First-principles data

According to r2SCAN on r2SCAN+rVV10 geometries, an F atom (in C5HF6O2; bonded to C; one of 6 alike) of reacted hexafluoroacetylacetone (enol) (split into C5HF6O2 (on Al) and H (on O)) on Al2O3(0001) (α phase, clean surface) (at a coverage of 0.73/nm²) (remark: other products may be lower) has a ground-state Bader charge of F of -0.66 e, a Bader charge on core-ionised F, counting the hole's positive charge of 0.07 e, a ΔN_Bader of the adsorbate (core-hole state minus ground state, overestimates charge transfer) of 0.07 and a range of initial-state F 1s core-level shifts among like atoms (max − min) of 0.17 eV. According to r²SCAN, F on O's site next to a vacancy of Si in α-quartz SiO2 (P3221) (charge +1, atom: F with 1 Si at 1.58 Å, part of the defect) has a ground-state Bader charge of F of -0.83 e.